an adatom of Pd on free-standing monolayer 1T-HfSe2 by DFT-HSE06 (remark: such sites, shapes and spins missed their lab check) → total magnetic moment (spin only) in charge state +2 0.0 Bohr magnetons, nearest-neighbor distance of the Pd atom (to Se) in the +2 charge state 2.46 Å, elevation of the palladium atom above the sheet's outer plane of atoms with charge +2 1.03 Å, total magnetic moment (spin only) in charge state +1 1 Bohr magnetons, nearest-neighbor distance of the Pd atom (to Se) in the +1 charge state 2.49 Å, elevation of the palladium atom above the sheet's outer plane of atoms with charge +1 1.12 Å
In-Ga-Zn oxide (amorphous, 3:2:1 metal atomic ratio), O atom (bonded to 3 In and 1 Zn at 2.01 to 2.26 Å), defect-free, quenched sample 6 by DFT-r2SCAN (remark: such values missed their lab check; a learned potential made the glass) → nuclear quadrupole coupling constant C_Q of ¹⁷O 2.66 MHz, EFG asymmetry parameter η 0.57
organosilicate glass (SiCOH) with 25% of the bridging O atoms replaced by CH2 (Si32C16O48H32 supercell), reaction Si-C + H2S → Si-SH + H-C of one molecule with one Si-C bond, at one 1.85 Å bond picked for a low transition state, with the attacked Si bonded to 2 O and 2 C, and the leaving C to 2 H and 2 Si at angles of 106°, 111° and 114° to the bond, before the molecule comes by r2SCAN+rVV10 (remark: the glass is a bond-switching model) → partial charge of the attacked silicon from Bader analysis 3.04 e, net Bader charge on the departing C -1.46 e
Ir(CH2CHCH2)3 adsorbed on Ir(111) precovered with 7.4 O per nm², 1.61 nm² cell by r2SCAN+rVV10//rev-vdW-DF2 (remark: the same calculation in rev-vdW-DF2 missed its lab check on clean surfaces; it binds differently on the clean surface) → weakening of adsorption relative to the clean surface (positive if weaker) 0.10 eV
germanium (Ge), (Bi_Ge + S_Ge) complex, net spin 1 μB at charge 0 and 0 μB at charge -1 by HISS (remark: it has rearranged away from the named sites; one charge is never the lowest (negative U); such values missed their lab check) → optical ionization energy (vertical) for electron detrapping from charge -1 0.50 eV, classical (Franck-Condon) emission energy for radiative hole capture at charge -1 0.56 eV
In-Ga-Zn oxide (amorphous, 1:3:2 metal atomic ratio), O atom (bonded to 3 Ga; 3.10 Å from the defect) at an O vacancy holding one H (charge +1; as H on metal; the missing O was bonded to 3 Ga; nearest metals Ga at 1.8 Å, Ga at 1.8 Å, Ga at 3.3 Å, Ga at 3.4 Å and Ga at 3.4 Å) by HSE06 on r2SCAN geometries (remark: such values missed their lab check; a learned potential made the glass) → nuclear quadrupole coupling constant C_Q of ¹⁷O -5.54 MHz
orthorhombic AlZr [Cmcm], site-exchange disorder, long-range order parameter 0.00, where 1 is ordered and 0 random by DFT-PBEsol (remark: the lattice partly rebuilt itself on relaxing; a cell changed shape, which a film might not allow) → mass per unit volume 5.09 g/cm³, volume change relative to the perfect crystal with the same number of lattice sites (uncertainty at least 0.5 percentage points) 0.5 %
scission of the germanium–oxygen bond in Ge(OH)3-OSiH3 (a molecular model for the oxide of SiGe) by H3PO4 in water, 1 further explicit water, etchant at 1 mol/L, associative path by r2SCAN-D4/SMD//B3LYP-D4 (remark: this method missed its lab check) → free energy of the pre-reaction complex with respect to the isolated reactants at 25 °C 11.3 kJ/mol, Gibbs free energy change at 25 °C from the separated reactants to transition state 1 (Ge-O bond-forming step) 16.1 kJ/mol, ΔG for forming the first intermediate, an adduct, from the separate reactants at 25 °C 4.4 kJ/mol, Gibbs energy ΔG of transition state 2 (transfer of hydrogen) relative to the infinitely separated reactants at 25 °C 27.0 kJ/mol, Gibbs free energy change from the separated reactants to the second intermediate, an adduct, at 25 °C 27.1 kJ/mol, ΔG‡ for Ge-O bond cleavage via TS3 measured from the separated reactants at 25 °C 34.8 kJ/mol
gas-phase dissociative ionization e⁻ + MnCp(CO)2(CNMe) → MnCp(CO)(CNMe)⁺ + CO + 2 e⁻, CNMe: methyl isocyanide by r2SCAN-D4//ωB97X-D3(BJ) (remark: a ground state's spin is unsure) → 0 K thermochemical limit for the reaction 8.98 eV
reaction Ti(CH3)2Cp2(g) + 2 SiHCl3(g) + 6 H2(g) → TiSi2(s) + 6 C2H4(g) + 6 HCl(g) by ωB97M-V with measured sublimation enthalpies and rev-vdW-DF2's formation energy of the solid (remark: this method missed its lab check) → reaction enthalpy at 298 K 5.07 eV
Al(CH3)2Cl on Cp-covered NiAl(110) (mixed Al/Ni termination, initially 3.7 Cp ligands per nm²), 1.64 nm² cell by r2SCAN+rVV10//rev-vdW-DF2 (remark: the same calculation in rev-vdW-DF2 missed its lab check on clean surfaces) → adsorption energy, with more negative values meaning stronger binding -0.81 eV
magnesia (MgO), (F_O + Sc_Mg) complex, charge +1, spin 1/2, about C2v symmetry, nucleus: O with 6 Mg at 2.09 to 2.10 Å, 4.7 Å from the atom with the most spin, mean of 2 alike by r2SCAN on HSE06 geometries → eQV_zz/h at the ¹⁷O nucleus 0.16 MHz, Voronoi spin population of the atom 0.001 electrons